Q: What does r2SCAN meta-GGA give for an O atom (bonded to 1 In and 2 Ga; 3.31 Å from the defect) at an O vacancy holding one H (charge +1; as H on metal; the missing O was bonded to 1 In, 1 Ga and 2 Zn; nearest metals Zn at 1.9 Å, Zn at 1.9 Å, In at 2.2 Å, Ga at 2.5 Å and Ga at 3.6 Å) in amorphous In-Ga-Zn oxide (In:Ga:Zn = 1:4:1) (remark: not checked against measurements; a learned potential made the glass; without the cell's charged background, about 0.2 eV higher per unit of positive charge; with the core hole its sign may differ)?
A: The initial-state O 1s binding-energy shift (relative to its element's mean in the defect-free film) is 0.40 eV and the initial-state O 1s binding-energy shift (relative to the same atom without the defect) is 0.28 eV.

Task: estimate the r2SCAN meta-GGA result for an O atom (bonded to 2 In and 1 Ga; to 2 In and 2 Ga without the defect; 3.19 Å from the defect) at an O vacancy holding two H (charge +2; as one H on metal and a hydroxyl; the missing O was bonded to 2 In and 1 Ga; nearest metals Ga at 1.9 Å, In at 2.2 Å, In at 2.2 Å, In at 3.4 Å and In at 3.7 Å) in indium gallium oxide (amorphous, 2 In per 1 Ga) (remark: not checked against measurements; a learned potential made the glass; without the cell's charged background, about 0.2 eV higher per unit of positive charge; with the core hole its sign may differ).
Answer: initial-state O 1s binding-energy shift (relative to its element's mean in the defect-free film) 0.25 eV and initial-state O 1s binding-energy shift (relative to the same atom without the defect) 0.12 eV

Task: estimate the r2SCAN meta-GGA result for an O atom (neighbours Ga at 1.85 Å (which has 4 O), Ga at 1.89 Å (5 O), Ga at 2.06 Å (6 O)) in gallium zinc oxide (amorphous, 5 Ga per 1 Zn) (quenched structure 6, no defects) (remark: not checked against measurements; a learned potential made the glass).
Answer: initial-state O 1s binding-energy shift (relative to its element's mean in the defect-free film) -0.42 eV

Task: estimate the r2SCAN meta-GGA result for an O atom (bonded to 2 Ga; 2.83 Å from the defect) at an O vacancy holding one H (charge -1; as H on metal; the missing O was bonded to 1 In and 2 Ga; nearest metals Ga at 1.8 Å, In at 2.1 Å, Ga at 2.1 Å, Ga at 3.4 Å and Ga at 3.6 Å) in indium gallium oxide (amorphous, 1 In per 5 Ga) (remark: not checked against measurements; a learned potential made the glass; metals trap two of the electrons, and in HSE06 such forms are almost never as stable as charge +1; without the cell's charged background, about 0.2 eV higher per unit of positive charge; with the core hole its sign may differ).
Answer: initial-state O 1s binding-energy shift (relative to its element's mean in the defect-free film) -1.31 eV and initial-state O 1s binding-energy shift (relative to the same atom without the defect) -0.01 eV